Computed values

Within SevenNet-l3i5+D3(BJ) (machine-learned potential), Mg2HfZrO6 (P4/mmm) is found to have a formation energy from the elements of -2.55 eV per atom.
BaSnZr2O6 (I-42m) was studied in PBEsol, where its formation energy from the elements equals -2.90 eV per atom.